First-principles data

1. LiCaIrH6 (F-43m): HSE06 CBM effective mass 0.50 m0
2. MgCd2ZnTe4 (Pmm2, orthorhombic): PBEsol CBM effective mass 0.09 m0